[r²SCAN] Sc4MgMn (F-43m): bulk modulus = 51 GPa
[r2SCAN+rVV10] RbTiTe2(10-14) (No. 166): surface energy = 0.3 J/m2
[r²SCAN] YRhZnSi (Pna21): density = 6.91 g/cm³, energy above competing phases = 115 meV/atom, cohesive energy = 4.73 eV/atom, states at Fermi level = 0.30 per eV per atom
[r2SCAN+U] LiCo2F6 (C2): computed band gap = 0.9 eV
[r²SCAN] Ti3N (No. 136): density = 4.71 g/cm³, cohesive energy = 5.80 eV/atom, states at Fermi level = 0.223 per eV per atom
[r2SCAN+rVV10] Mo3PN4 (Pnma): computed band gap = 0.0 eV
[r²SCAN] GeN2 (No. 119): formation energy = 0.6 eV/atom
[r2SCAN+rVV10] RhZrSbSe5 (No. 12): formation energy = -0.8 eV/atom
[r2SCAN+rVV10] AuGeSe3 (No. 6): net magnetic moment = 0.0 μB/atom
[r²SCAN] Mo3CrRh11Pt (No. 38): formation energy = -0.2 eV/atom
[r²SCAN] WCuSi (No. 13): density = 11.47 g/cm³, energy above competing phases = 61 meV/atom, cohesive energy = 5.61 eV/atom, states at Fermi level = 0.30 per eV per atom
[r2SCAN+U] AgMnSbO4F2 (No. 14): largest atomic moment = 2.63 μB, magnetisation = 0.00 T, lead of parallel spins over the best other order = -4 meV per magnetic atom